DFT results

When a freestanding sheet of 1T-TiSe2 (P-3m1, no. 164) (1-layer slab) is calculated with PBE+D3(BJ), the E_vac − EF is 5.30 eV.
We ran DFT-LDA on the (001) surface of RuCoGeSi (P21) (9.4 Å film) (remark: doubtful) and found that its E_vac − EF is 4.74 eV.
We ran GGA-PBE on a (110)-oriented PdNiGeSi surface (Pmm2, no. 25) (9.3 Å thick film) and found that its E_vac − EF is 4.53 eV.
When the (001) surface of B20 MnSi (P213) (4.5 Å film) is calculated with DFT-LDA, the E_vac − EF is 4.43 eV.
When a (11-20)-oriented WC-type NbN surface (P-6m2, no. 187) (7.4 Å thick film) is calculated with GGA-PBE, the E_vac − EF is 4.06 eV. In the lab, NbN (phase not stated) shows a work function of 3.92 eV.
We ran GGA-PBEsol on a (10-10)-oriented HgS surface (P63mc, no. 186) (10.8 Å thick film) and found that its E_vac − EF is 5.07 eV.
We ran revPBE on a (11-20)-oriented slab of Si3C (~8 Å thick) and found that its E_vac − EF is 4.51 eV.
When a (100)-oriented tetragonal LaC2 surface (I4/mmm, no. 139) (7.8 Å thick film) is calculated with GGA-PBEsol, the E_vac − EF is 2.89 eV.